{"compound": "Pb2TlKI6", "space_group": "Amm2, orthorhombic", "system": "(1,1) superlattice", "method": "MACE-MPA-0 (machine-learned potential)", "highest zone-centre vibration of the computed cell [cm⁻¹]": 109.7}
{"compound": "ZnPbCdMgTe4", "space_group": "Cm, monoclinic", "system": "(1,1) superlattice", "method": "PET-OMat-S (machine-learned potential)", "highest zone-centre vibration of the computed cell [cm⁻¹]": 234.8}
{"compound": "SnPbZrRuO6", "space_group": "R3m", "system": "1 + 1 superlattice", "method": "MACE-MPA-0 (machine-learned potential)", "highest zone-centre vibration of the computed cell [cm⁻¹]": 732.1}
{"compound": "HgTlPt2Mg2Si2", "space_group": "P3m1, trigonal", "system": "(1,1) superlattice", "method": "PET-OMAD-S (machine-learned potential)", "highest zone-centre vibration of the computed cell [cm⁻¹]": 342.6}